First-principles data

formula  space group  system  theory  remark  result
MoSi<sub>2</sub> (moly disilicide)  I4/mmm  interstitial P diffusion, on the way P takes a site of Si and pushes that atom out  PBEsol on rescaled r2SCAN geometries  not checked against measurements  E<sub>m</sub> along [001] (no ZPE) 1.43 eV; energy barrier for [001] diffusion with zero-point vibrational energy from r2SCAN 1.41 eV
reaction MoCp2Cl2* → Mo(cyclo[CCHCHCHCH])CpCl2* + H* on Mo(110) precovered with 5.7 CH3 per nm²  -  1.75 nm² cell  harmonic transition-state theory on rev-vdW-DF2  this method missed its lab check on clean surfaces' barriers; any barrier to entering the layer is left out; may be too fast, as any rise to the separated fragments isn't counted  decadic logarithm of the reactive sticking coefficient at 300 °C in the absence of blocking by the layer 0.0
NbSi<sub>2</sub> (niobium disilicide)  P6<sub>2</sub>22  substrate-free layer, 1.1 nm thick, parallel to the (0001) plane, 5 atomic layers  RPBE on rescaled r2SCAN geometries  not checked against measurements  formation energy per atom relative to the parent bulk crystal at 0 K 0.358 eV atom⁻¹; surface excess energy based on nominal area at 0 K 2.12 J/m²
bare rutile SnO2(110)  -  reaction Hf(NMe2)4 → Hf(NMe2)3* + NMe2* (dissociative adsorption), 1.29 nm² cell  r2SCAN+rVV10  not checked against measurements; charge probably enters the slab's conduction band, so it's sensitive to the k-mesh and method; sensitive to the slab's thickness  reaction energy ΔE, separated reactants → product, at the most favorable site found -5.60 eV